Simulation summary

With HISS, we obtain for the (Hᵢ–Oᵢ) defect complex in monoclinic hafnium oxide (M_tot = 1 μ_B at q = -2, M_tot = 0 μ_B at q = -3, metastable state at q = -3) (remark: one charge is never the lowest (negative U); the pair isn't bound at some charges; such values missed their lab check) a vertical photoionisation energy for electron release from charge state -3 of 5.31 eV.